Simulation summary

Q: What does HSE06 give for C1 N2 Nb2 Ta1 (Amm2)?
A: The calculated E_g is 0.00 eV.

Task: estimate the WC result for ordered YIn0.5Al0.5N2 (P3m1).
Answer: V/N 15.6 Å^3/atom

Task: estimate the PBEsol result for MgCdZn2TeS3 (Cm).
Answer: aggregate compressional wave velocity V_P 4.512 km s⁻¹, v_t (polycrystal) 2.231 km s⁻¹ and Debye temperature from elastic constants 260.5 K

Task: estimate the GAM result for Mg1 Si1 Zn1 (F-43m) (remark: without LO-TO splitting).
Answer: highest-frequency Γ mode without LO–TO splitting 259 cm^-1

Task: estimate the vdW-DF2 result for O7 P4 Pd2 S5 (P1) (remark: doubtful: the cell and its end members may not have kept one structure).
Answer: mixing energy relative to PdP2O6 and PdP2S6 in the Pmna structure 14.27 meV atom⁻¹

Q: What does HSE06 give for Bi2 Ca1 Cd1 K2 (P-4m2)?
A: The maximum zone-centre vibrational frequency of the computational cell is 193.8 cm^-1.

Q: What does HSE06 give for Al4 Ge1 O10 Ti1 (Amm2)?
A: The E_f is -2.86 eV/atom.

Task: estimate the r²SCAN+SOC result for Zn5GaSn (P4/mmm).
Answer: E_f 0.17 eV/atom

Q: What does LAK give for C3 Hf1 W2 (P-3m1) (in the HfNb2C3 lattice)?
A: The density of states within about 0.2 eV of the Fermi energy is 0.492 states/eV per atom.

Task: estimate the PBEsol result for Ga4GeP2Se (I-42m).
Answer: calculated E_g 0.93 eV

Q: What does HSE12s give for DyCoSi3 (I4mm) (on the lattice of DyIrSi3)?
A: The density of states within about 0.2 eV of the Fermi energy is 0.251 states/eV per atom, the degree of spin polarisation around E_F is -9.81 % and the maximum local spin moment is 5.087 Bohr magnetons.

Task: estimate the PBEsol result for Cl4 K2 Se1 (I4/mmm).
Answer: B_0 13 GPa